{"formula": "isolated neutral Fe–Sn diatomic system", "case": "lowest state found, referenced to the free atoms", "xc": "scalar-relativistic r²SCAN", "remark": "not checked against measurements", "interaction energy (1.3 Å apart) [eV]": 41.87, "interaction energy (1.4 Å apart) [eV]": 26.65, "interaction energy (1.5 Å apart) [eV]": 16.66, "interaction energy (1.6 Å apart) [eV]": 10.24, "interaction energy (1.8 Å apart) [eV]": 2.902, "interaction energy (2 Å apart) [eV]": -0.454}
{"formula": "H interstitial in amorphous In-Ga-Zn-O (In:Ga:Zn = 2:1:2)", "case": "structure 3, 161 atoms per cell, EF = EC, μ = ½E(H₂)", "xc": "HISS", "remark": "a learned potential made the glass; the activation energy is too high, to judge by measurements", "lowest formation energy plus long-range migration barrier (charge +1) [eV]": 0.30}
{"formula": "gas-phase abstraction Pt(acac)2 + H → Pt(CH3C(O)CHC(CH2)O)(acac) + H2", "case": "acac: acetylacetonate", "xc": "r²SCAN-D4//ωB97X-D3(BJ)", "remark": "the same calculation in ωB97M-V missed its lab check on activation energies", "activation enthalpy at 298 K (from separated reactants, doublet path) [kJ/mol]": -3.6}
{"formula": "gallium phosphide (GaP)", "xc": "PBEsol", "distance from P to Ga (the 4 nearest Ga) [Å]": 2.37, "stretching force constant between P and Ga (the 4 nearest Ga) [eV/Å²]": 6.5}
{"formula": "dissociative ionization of gaseous POF₃ into PF₃ + O⁺ + 2 e⁻ by electron impact", "xc": "r²SCAN-D4//ωB97X-D3(BJ)", "remark": "not checked against measurements", "thermochemical threshold energy at 0 K [eV]": 19.37}
{"formula": "amorphous SiO₂ with a surface OH density of 4.1 nm⁻²", "case": "band of the O-H stretch of hydrogen-bonded OH bonded to Si (the lower in wavenumber of 2 such; one mode per cell) at the reacting site before the step O-H* + O-SiCl3* → (O)2SiCl2* + HCl (earlier: SiCl4 binds at O-H and loses Cl as HCl), simulation cell of 1.5 nm²", "xc": "PBEsol", "remark": "not checked against measurements; one small patch, and a learned potential made the glass", "infrared intensity (per cell, field normal to the surface) [km/mol]": 0.2}
{"formula": "aluminum oxide (Al₂O₃)", "sg": "R3̄c", "case": "corundum structure, equibiaxial tensile strain in the (101̄0) plane, out-of-plane stress relaxed", "xc": "r2SCAN", "volume change (at 0.8% biaxial strain) [%]": 1.1, "volume change (at 2% biaxial strain) [%]": 2.9, "volume change (at 4% biaxial strain) [%]": 6.0, "volume change (at 6% biaxial strain) [%]": 9.1, "volume change (at 8% biaxial strain) [%]": 12.4}
{"formula": "gaseous SnH3Me", "case": "name: trihydrido(methyl)tin", "xc": "CCSD(T)//ωB97X-D3(BJ)", "remark": "not checked against measurements; the ion is at best metastable", "adiabatic electron affinity [eV]": -0.64, "anion vertical detachment energy [eV]": 0.77}